First-principles data

[r²SCAN+rVV10] Ge₂BiSbTe₅ (space group R3m): lattice constant a = 4.239 Å, unit-cell parameter c = 53.98 Å, ρ_calc = 6.606 g/cm^3, avg. NN distance rNN = 2.952 Å
[PBE+D3(BJ)] Ag₂PbSiO₄ (space group Pmmm): E_f = -0.81 eV per atom
[PBEsol] Sr₂Mn₂O₅ (space group P4/mmm), moments aligned ferromagnetically: E_f = -2.33 eV per atom
[r2SCAN] TiNbS₄ (space group Cmmm) (remark: doubtful: it includes the strain energy of another functional's geometry): structural energy difference relative to the R3̄m form = -327.6 meV per atom
[AM05] CoNiGeSi (space group Pmm2), under biaxial strain of -2.4% in the (010) plane: DOS near EF (about ±0.2 eV) = 0.486 states/eV per atom, mean magnitude of the group velocity on the Fermi surface = 3.301 10⁵ m/s, E_strained − E_unstrained = 11.09 meV per atom, mean biaxial stress (tension positive) = -6.782 GPa
[PET-OMat-S+D3(BJ) (machine-learned potential)] alpha-As2Te3 (space group C2/m): min. optical phonon freq. at Γ (imag. as negative) = 47.85 cm⁻¹
[PBEsol] Sn₂Hg₄Se₃Te₃ (space group Cm): ρ_calc = 8.856 g/cm^3, avg. NN distance rNN = 2.873 Å, lattice constant a = 7.243 Å, lattice parameter b = 12.55 Å, unit-cell parameter c = 7.246 Å, cell angle beta (conventional cell) = 109.2 degrees
[r2SCAN] TiNbCN (space group R3m): V/N = 10.4 Å³ per atom